Computed values

When gaseous SiMe3(NH2) (name: aminotrimethylsilane) is calculated with r2SCAN-D4//ωB97X-D3(BJ) (remark: not checked against measurements), the vertical ionization energy is 8.82 eV and the adiabatic IE is 8.44 eV.
When gaseous RhH2Cl (name: chlorodihydridorhodium) is calculated with PBE0-D3(BJ)//ωB97X-D3(BJ) (remark: not checked against measurements; a species has a lower, rearranged form), the vertical ionization energy is 9.41 eV, the vertical electron affinity is 1.33 eV and the adiabatic electron affinity (EA_a) is 2.38 eV.
When gaseous Sc(OMe)2 (name: dimethoxoscandium) is calculated with PBE0-D3(BJ)//ωB97X-D3(BJ) (remark: not checked against measurements), the vertical ionization energy is 5.81 eV, the adiabatic IE is 5.70 eV, the vertical electron affinity is 0.51 eV, the adiabatic electron affinity (EA_a) is 0.57 eV and the VDE (anion) is 0.58 eV.
We ran r2SCAN-D4//ωB97X-D3(BJ) on gaseous SnEt2 (name: diethyltin) (remark: not checked against measurements) and found that its vertical ionization energy is 7.55 eV, its adiabatic IE is 7.22 eV, its vertical electron affinity is 0.87 eV, its adiabatic electron affinity (EA_a) is 0.98 eV and its VDE (anion) is 1.01 eV.
We ran r2SCAN-D4//ωB97X-D3(BJ) on gaseous AlMe(NMe2)2 (name: bis(dimethylamido)(methyl)aluminium) (remark: this method's mean absolute error is over its lab check's limit) and found that its vertical ionization energy is 7.21 eV.
We ran PBE0-D3(BJ)//ωB97X-D3(BJ) on gaseous Ta(NtBu)H2 (name: (tert-butylimido)dihydridotantalum) (remark: not checked against measurements) and found that its vertical ionization energy is 7.32 eV, its adiabatic IE is 6.93 eV and its vertical electron affinity is 0.62 eV.
When gaseous Hf(NMe2)4 (name: tetrakis(dimethylamido)hafnium (TDMAH)) is calculated with r2SCAN-D4//ωB97X-D3(BJ) (remark: not checked against measurements), the vertical ionization energy is 6.70 eV and the adiabatic IE is 6.57 eV.
When gaseous MoO (name: molybdenum monoxide) is calculated with B2GP-PLYP-D3(BJ)//ωB97X-D3(BJ) (remark: not checked against measurements; spin-contaminated), the vertical ionization energy is 7.60 eV.